Simulation summary

| compound | case | functional | remark | S 2p3/2 BE (vs. E_vac of the adsorbate-free surface, one-point calibration to experiment) [eV] |
|---|---|---|---|---|
| bare m-HfO₂(1̄11) surface | S atom (bonded to H and C, and to Hf of the surface; donating an H bond to O) of intact adsorbed BuSH, surface coverage 0.76 nm⁻² | PBEsol ΔSCF on r²SCAN+rVV10 geometries | its lab check passed, but had no case like this | 168.41 |